compound; space group; case; method; surface energy γ [J m-2]
(101) GdFe₄Al₈ surface; #139; -; DFT-r2SCAN; 1.84
(100) Y₃Ni₁₉B₁₀ surface; #12; no spin; DFT-r2SCAN; 2.28
(11-22) NbAu₂ surface; #191; -; DFT-r2SCAN; 1.73
(101) Mn₂Al₂Ge surface; #12; -; DFT-r2SCAN; 1.29